First-principles data

TaTiSbO₆ (space group P1̄) by Meep, on r2SCAN with the gap of HSE06 → metalens zone efficiency at 365 nm 89.7 %
MgB4 (space group Pnma) by Meep, on r2SCAN+rVV10 with the gap of HSE06 → metalens zone efficiency at 365 nm 12.3 %
InScO₃ (space group R3̄) by Meep, on r2SCAN with the gap of HSE06 → metalens zone efficiency at 365 nm 63 %
Al₂ZnGeN₄ (space group I4̄2m) by Meep, on r2SCAN with the gap of HSE06 → metalens zone efficiency at 365 nm 74.4 %
Al₂GaN₃ (space group Cm) by Meep, on r2SCAN with the gap of HSE06 → metalens zone efficiency at 365 nm 68.6 %
orthorhombic CaZrO3 (space group Pnma) by Meep, on r2SCAN with the gap of HSE06 → metalens zone efficiency at 365 nm 61.4 %
Sr₆CaSnB₆O₁₈ (space group R3̄) by Meep, on r2SCAN with the gap of HSE06 → metalens zone efficiency at 365 nm 31.7 %
SnTl₂O₃ (space group Pnma) by Meep, on r2SCAN with the gap of HSE06 → metalens zone efficiency at 365 nm 42.1 %
Ba₃Si₆O₉N₄ (space group P3) by Meep, on r2SCAN with the gap of HSE06 → metalens zone efficiency at 365 nm 35.1 %
Ca3WO6 (space group P21/c) by Meep, on r2SCAN with the gap of HSE06 → metalens zone efficiency at 365 nm 68.5 %
LiI (space group P63mc) by Meep, on r2SCAN+rVV10 with the gap of HSE06 → metalens zone efficiency at 365 nm 45.7 %
YWB4 (space group Pbam) by Meep, on r2SCAN+rVV10 with the gap of HSE06 → metalens zone efficiency at 365 nm 13.4 %